BH2OC(CH3)(CHC(CH3)(O))(ads) on Ir(211) / rev-vdW-DF2 (remark: a bond is so stretched that an adsorbate may be little more than its pieces; some starts fell apart, so it may be short-lived) / shortest B–Ir bond length between adsorbate and surface: 2.09 Å / shortest H–Ir bond length between adsorbate and surface: 1.64 Å / shortest C–Ir bond length between adsorbate and surface: 2.13 Å / shortest O–Ir bond length between adsorbate and surface: 2.07 Å / B–H bond length in the adsorbate: 1.21 Å / B–O bond length in the adsorbate: 1.37 Å